Computed values

Formula  Symmetry  System  Theory  Remark  Result
CH3O adsorbed on Ru(0001) precovered with 5.9 O per nm²  -  1.02 nm² cell  rev-vdW-DF2  this method missed its lab check on clean surfaces  ΔEf (vs. CH4(g), H2O(g), H2(g)) 0.63 eV; shift in adsorption energy vs. the clean surface (positive if weaker) 0.29 eV
hydroxylated MgO(111) surface (13.1 bridging OH/nm²)  -  band of the Mo-O stretch of O bonded to three Mg and Mo (mixed with the symmetric Mg-O stretch of O bonded to three Mg and Mo; skeletal bend at Mg bonded to six O; one mode per cell) at the reacting site after the step O-H* + MoO2Cl2 → O-MoO2Cl* + HCl, in-plane cell area of 0.9 nm²  PBEsol  such values missed their lab check in r2SCAN+rVV10; the product may have lower forms  band position (harmonic approximation) 746 cm⁻¹
B2H6 on the fluorinated (111) surface of bixbyite Y2O3 carrying 3.1 bridging F atoms per nm²  -  molecular adsorption, coverage 0.52 nm⁻²  ωB97M-V//r²SCAN+rVV10  not checked against measurements; at best metastable, as a reacted form is lower in r2SCAN+rVV10  adsorption energy, defined as E(adsorbate/surface) − E(surface) − E(free adsorbate) -0.52 eV
interstitial H in amorphous In-Ga-Sn-Zn oxide (In:Ga:Sn:Zn = 2:1:1:2)  -  -  DD-PBE0  a learned potential made the glass; the activation energy is too high, to judge by measurements on In-Ga-Zn oxides  std. dev. over samples of the long-range hopping barrier from the deepest site, charge +1 0.19 eV
TS2 for Si–N bond cleavage of Si(NHSiH3)2(NH2)–NH2 by H3PO4/H3O⁺ in water, a cluster model of Si₃N₄  -  3 further explicit waters, etchant at 1 mol/L, its parts already together, associative path; at this point: Si-N breaks  ωB97M-V/SMD//B3LYP-D4  -  WBI(Si–N_leaving) 0.09; partial charge on the central Si from IAO population analysis 1.80 e; intrinsic atomic orbital (IAO) charge of the departing nitrogen -0.86 e
B-doped silica glass with B/Si = 4/15 (simulated as Si30B8O72)  -  one N2 molecule, at one cell's bottleneck, in a ring of 8 Si, 2 B and 10 O atoms, centred 1.86 Å from the nearest atom of the undisturbed glass, closest contact N to O 2.54 Å, at the transition state  r²SCAN+rVV10  the glass is a bond-switching model  QTAIM charge of the molecule -0.02 e; bond length of the molecule 1.111 angstrom; Δr_max of the host atoms 0.72 angstrom; strain energy of the glass network 0.58 eV
gaseous SnH2Et  -  name: ethyldihydridotin  binary-encounter-Bethe (BEB) theory on G0W0 levels//ωB97X-D3(BJ)  not checked against measurements  peak position of the electron-impact ionization cross section 61 eV
titanium monosilicide  Pnma, No. 62  interstitial I (I_{i}) diffusion, I on the Si site with that Si atom displaced, slowest direction, along [010]  PBEsol + harmonic transition-state theory on rescaled r²SCAN geometries and vibrations  not checked against measurements; the lowest interstitial has a host atom off its site, which may take a high barrier to reach; in the undisturbed crystal it would dissolve less, bind to vacancies much more strongly and perhaps move faster; the small cell strains the interstitial, raising its energy; the small cell strains the saddle, raising its energy; one saddle of the network is mostly a move of host atoms, with an assumed prefactor; most of the impurity would be trapped at vacancies, so a measured diffusivity would be lower  log10 of the diffusion coefficient in m²/s at 100 °C -41.4; log10 of the diffusion coefficient in m²/s at 400 °C -26.1; log10 of the diffusion coefficient in m²/s at 800 °C -19.0; apparent activation energy of the diffusion coefficient at 400 °C 2.54 eV; log10 of the diffusion pre-exponential factor D0 (m²/s) at 400 °C -7.1
bare Au(111) surface  -  ordered monolayer of the thiol C11H24OS (R-SH → RS* + ½ H2, R = 11-hydroxyundecyl), areal density 4.58 nm⁻², 1-molecule supercell  rev-vdW-DF2  without the metal adatoms that real thiolates bind; without the herringbone reconstruction  no. of gauche bonds in tails 0 per cell; avg. no. of bonds to substrate 2 per molecule; mean bond length between adsorbate S and surface Au 2.49 angstrom
exchange reaction SiHCl(CH3)2(g) + BH3(g) → SiH2ClCH3(g) + BH2CH3(g)  -  -  ωB97M-V//ωB97X-D3(BJ)  not checked against measurements  enthalpy of the singlet transition state relative to the separated reactants at 298 K 51.2 kJ/mol
zinc-blende GaSb  F-43m  vacancy of Sb, net spin 1 μB at charge 0 and 0 μB at charge -1  DD-r²SCAN + one-dimensional multiphonon theory with HSE06 coupling  one charge is never the lowest (negative U); the same atoms are lower as another defect; one vibration describes it poorly; from an extrapolated curve; near or past the s-wave limit, so it only shows fast capture; such values missed their lab check badly, and real capture can be far faster  σp (direct multiphonon, 300 K, q = -1) 1.6e-13 cm²
aminated monoclinic HfO2(001), with 3.8 bridging NH2 and 3.8 bridging OH per nm²  -  band of the Hf-N stretch of NH bonded to three Hf (mixed with the antisymmetric Hf-O stretch of O bonded to three Hf; skeletal bend at Hf bonded to N and five O; the lower in wavenumber of 2 such; one mode per cell) at the reacting site after the step N-H* + HfCl4 → N-HfCl3* + HCl, 1.1 nm² cell  r²SCAN+rVV10  not checked against measurements; the product may have lower forms; less sure, as it couples to atoms that were held  IR intensity per cell with the field normal to the surface 14 km/mol
hafnium disilicide  Cmcm, No. 63  C49 structure, axes c < a < b, in tension along [010], other stresses relaxed  r2SCAN  -  dilatation at 1% applied strain in tension 0.6 %; dilatation at 2.5% applied strain in tension 1.5 %; dilatation at 5% applied strain in tension 2.9 %; dilatation at 7.5% applied strain in tension 4.4 %; dilatation at 10% applied strain in tension 5.8 %; dilatation at 12.5% applied strain in tension 7.3 %
(101)-oriented α-cristobalite SiO2 with 4.9 × 10¹⁴ surface F atoms/cm²  -  surface Si atom (bonded to 3 O, and to N of the adsorbate; 1.8 Å below the adsorbate-free surface's top heavy atom) beside reacted Zr(NMe2)4 (split into C6H18FN3Zr (with F from the slab, on O and Si) and C2H6N (on Si)), coverage 0.61 × 10¹⁴ cm⁻²  PBEsol ΔSCF on r²SCAN+rVV10 geometries  its lab check passed, but had no case like this; other products may be lower  Si 2p3/2 binding energy (referenced to the vacuum level of the adsorbate-free surface, calibrated to one measured line) 108.86 eV; Si 2p3/2 binding energy shift relative to the substrate peak -0.64 eV
a-Ga-Zn-O (cation ratio Ga:Zn = 1:5)  -  O atom (neighbours Ga at 1.84 Å (which has 4 O), Zn at 1.91 Å (3 O), Zn at 1.99 Å (4 O); 3.03 Å from the defect) at an O vacancy (charge +2; the missing O was bonded to 1 Ga and 3 Zn; nearest metals Zn at 2.3 Å, Zn at 2.4 Å, Zn at 2.5 Å, Ga at 3.1 Å and Zn at 3.4 Å), broadening of 1 eV, energy axis shifted so the ZnO peak matches experiment  r²SCAN with a full core hole  not checked against measurements; a learned potential made the glass; includes a lasting rearrangement of the glass  O K-edge XAS peak cross-section (1st of 2 peaks) 1.12 Mb; σ_peak (O K-edge, 2nd of 2 peaks) 0.47 Mb
individual Cd atom on a free-standing 1H-MoSe2 membrane with a hole of one Mo atom and the six Se atoms bonded to it  -  -  r²SCAN+rVV10  this method missed its lab check; the empty opening is metastable  E_ads at the most favorable site, referenced to the isolated atom, positive for binding 3.57 eV; energy relative to bulk Cd at its deepest site -2.24 eV; most favourable site energy, adatom on the perfect sheet taken as zero -3.32 eV
A-type lanthanum oxide  -  Si_{La}-Ge_{La} complex, charge +1, spin 1/2, about C1 symmetry, nucleus: Si with 4 O at 1.64 to 1.67 Å and 2 La at 3.24 to 3.25 Å, part of the defect, 3.73 Å from the atom with the most spin  r²SCAN on HSE06 geometries  this charge is never the stable one; the isotropic part lacks core polarization  Fermi-contact hyperfine coupling a for silicon-29 -0.36 MHz; anisotropic ²⁹Si hyperfine constant b (A∥ = a + 2b) -0.37 MHz
lithium fluoride  Fm-3m, No. 225  cleavage along the (111) plane, cleavage between adjacent Li and F planes spaced 1.15 Å apart  r2SCAN  -  areal density of broken bonds 43.5 per nm²; longitudinal stiffness coefficient C_nnnn along the plane normal n 176 GPa
4H-silicon carbide  P63mc, No. 186  P_{Si}-C_{Si} complex, 4H polytype, charge 0, spin 1/2, on the quasi-cubic site of Si and the quasi-cubic site of Si, about C1 symmetry, nucleus: C with 1 C at 1.56 Å and 3 Si at 1.89 to 1.95 Å, 1.56 Å from the atom with the most spin  PBEsol on HSE06 geometries  this charge is never the stable one  carbon-13 contact hyperfine coupling -15.1 MHz; ¹³C anisotropic hyperfine parameter b (A∥ = a + 2b) 1.26 MHz; atomic spin population (Voronoi partitioning) 0.018 electrons
V_O–H complex near the m-HfO2(001)/a-SiO2 interface  -  d_int = 6.2 Å (in a-SiO2, from interface #1)  HSE06  one site in one model; the passivant doesn't stay bonded at the defect  total spin magnetization in charge state +2 1 Bohr magnetons; minimum bond length at the H atom (H–O bond), charge state +2 1.024 angstrom; partial charge of the hydrogen atom from intrinsic atomic orbitals, charge state +2 0.32 e; largest Hirshfeld-projected spin on any one atom, an Si atom, charge state +2 0.47 Bohr magnetons
an SnS-type monolayer of Pb2SeTe (Pb and Se above, Pb and Te below)  -  relaxed from a polar start  r²SCAN+rVV10  not checked against measurements  a_armchair 4.557 angstrom; unit-cell length along the zig-zag direction 4.486 angstrom; thickness t between the top and bottom planes of atoms 3.03 angstrom; polar cation displacement along the armchair direction 0.167 angstrom; in-plane polarization P_2D 123 pC/m; electric potential of the vacuum above relative to the vacuum below 0.138 V
SiHCl2 adsorbed on Co/Si-terminated CoSi(100) precovered with 2.6 acac per nm²  -  1.56 nm² cell, acac: acetylacetonate  RPBE//rev-vdW-DF2  the same calculation in rev-vdW-DF2 missed its lab check on clean surfaces; the clean surface's cell may differ in width  shift in adsorption energy vs. the clean surface (positive if weaker) 0.40 eV
the aqueous oxidation of the Al-N bond of Al(OH)2(H2O)-NH2 (a cluster model of AlN) by Br2  -  3 further explicit waters, etchant at 1 mol/L, multistep oxidation  PBE0-D3(BJ)/SMD//B3LYP-D4  this method missed its lab check; a structure keeps a stray imaginary mode; includes the metal's uptake of water; the metal may hold too few waters  ΔG(TS3, Al–N cleavage) vs. separated reactants at 25 °C 27.5 kJ/mol
wurtzite GaN  P63mc  Ge on Ga's site next to Li on Ga's site, in its lowest form at each charge  HSEsol  not checked against measurements  relaxation volume (charge state -1, electron reservoir at the VBM) -0.4 Å3; charge-state -1 relaxation volume, Fermi level pinned to the conduction band edge -6.3 Å3; dE_f/dε_∥ ((001) biaxial strain, tension positive, charge state -1, EF = E_VBM) 30 meV/%; dE_f/dε for uniaxial stress ∥ [100] (ε > 0 in tension, q = -1, EF = E_VBM, min. over orientations) 9 meV/%; formation energy change per unit tensile strain under [100] uniaxial stress, highest value over orientations, q = -1, EF at the valence band maximum 11 meV/%